Calculated properties

We ran RPBE//rev-vdW-DF2 on the surface reaction HCOOH(ad) → CHOH(ad) + O(ad) on ethylbenzene-modified Ru(0001) (1.3 molecules nm⁻²) (1.59 nm² cell, PhEt: ethylbenzene) and found that its forward activation barrier from the adsorbed reactant is 0.97 eV.
When the reaction Mo(OH)* → Mo* + OH* on Mo(111) is calculated with RPBE//rev-vdW-DF2, the forward activation barrier from the adsorbed reactant is 0.62 eV.